- Pb2STe (R3m), R3m order with 38% unlike pairs: r²SCAN E_rel (reference: R-3m ordering, 25% unlike pairs) -0.371 meV per atom
- PtSSe (R3m), R3m-ordered, unlike-pair fraction 12%: r²SCAN-L (remark: doubtful: it includes the strain energy of another functional's geometry) E_rel (reference: R-3m ordering, 25% unlike pairs) -0.487 meV per atom